We ran DD-PBE0 on SnTl2HgBr4 (C2/m) and found that its calculated band gap is 2.18 eV.

When lead monotelluride (P63/mmc) is calculated with DFT (r2SCAN), the lattice constant a is 4.543 Å, the lattice constant c is 7.929 Å, the density is 7.845 g/cm³, the mean distance to the nearest neighbour is 3.288 Å, the shortest distance from Pb to its first shell of neighbours is 3.288 Å and the longest distance from Pb to its first shell of neighbours is 3.288 Å. Measurements on PbTe (altaite, Fm-3m) find a density of 8.2 g/cm³ (specific gravity).

We ran vdW-DF2 on strontium nitride hydride (P-3m1) and found that its lowest optical phonon at the zone centre (negative if imaginary) is 104.9 cm⁻¹.

We ran hybrid DFT (HSE06) on Co3Fe2Ge (P-3m1) (remark: without LO-TO splitting) and found that its highest zone-center phonon frequency is 267 cm⁻¹.

When CuIr2Sc3 (P4/mmm) is calculated with hybrid DFT (HSE06), the volume is 16.9 Å³ per atom.

When Ga2In3P3As2 (Imm2) (+2% (001) biaxial strain, out-of-plane dimension fixed) is calculated with DFT (r2SCAN), the energy relative to the unstrained cell is 9.041 meV/atom and the mean in-plane stress, positive in tension is 2.827 GPa.

We ran TM on Pd4Al3In5 (P-43m) and found that its volume is 19.9 Å³ per atom.

When Y2Se2S (P-1) is calculated with DFT (PBEsol), the longitudinal speed of sound in a polycrystal is 4.371 km/s, the transverse speed of sound in a polycrystal is 2.573 km/s and the elastic Debye temperature is 283.7 K.